Simulation summary

| Compound | System | Method | Remark | Initial-state Ga 1s core-level shift (CLS) from the mean Ga binding energy in the defect-free film [eV] | Initial-state Ga 1s core-level binding energy shift relative to the same atom in the defect-free structure [eV] |
|---|---|---|---|---|---|
| InGaZnO4 (amorphous) | Ga atom (bonded to 4 O; 2.56 Å from the defect) at interstitial H (charge -1; as a hydroxyl; nearest metals Zn at 2.5 Å, Ga at 2.6 Å, Ga at 2.6 Å, Zn at 2.7 Å and In at 3.0 Å) | r2SCAN | not checked against measurements; a learned potential made the glass; it may ionize in a larger cell; metals trap two of the electrons, and in HSE06 such forms are almost never as stable as charge +1; includes a lasting rearrangement of the glass; without the cell's charged background, about 0.2 eV higher per unit of positive charge; with the core hole its sign may differ | 0.29 | 0.76 |